Compound, Symmetry, System, Theory, Average nearest-neighbor distance around Ru (CN = 6) [Å], Average nearest-neighbor distance around Fe (CN = 6) [Å]
FeRuN4, P2/m, 1 + 1 superlattice, r2SCAN meta-GGA, 2.056, 1.992